Calculated properties

* tetragonal Co2 Fe1 Ni1(110) surface (space group P4mm), d_slab = 3.5 Å: PBEsol+SOC work function 4.78 eV